First-principles data

monoclinic MgZrSb2O8 (P2) was studied in r2SCAN meta-GGA, where its crystallographic density D_x equals 5.80 g/cm3, its energy above the lowest-energy combination of other phases equals 40 meV/atom and its E_coh per atom equals 5.30 eV atom⁻¹.
Interstitial H in TlLaTe2 (R-3m) was studied in a hydrogen-like model (on r²SCAN+rVV10's band mass), where its interstitial hydrogen acceptor energy E_A − E_V equals 0.01 eV and its energy separation between the deepest defect level and the nearest band edge equals 0.01 eV.
AlB2-type ThNi2 was studied in GGA-PBE, where its magnetic moment per atom equals 0.0 μ_B/atom.
tetragonal NpGa2Si (P4/mmm) was studied in r2SCAN meta-GGA, where its crystallographic density D_x equals 9.05 g/cm3, its energy above the lowest-energy combination of other phases equals 82 meV/atom, its E_coh per atom equals 4.06 eV atom⁻¹ and its DOS at the Fermi level equals 0.51 per eV per atom.